| Crystal | Symmetry | Theory | Result |
|---|---|---|---|
| Ti3MoGe2 | P4/mmm | r2SCAN+rVV10 | density of states within about 0.2 eV of the Fermi level 0.624 states/eV per atom |
| RbKS | P4$_2$/mmc, No. 131 | DFT (PBEsol) | calculated band gap 1.99 eV |